triclinic Ir$_2$Rh$_3$Ni$_2$ (#2) | DFT-r2SCAN | average volume per atom 13 A^3/atom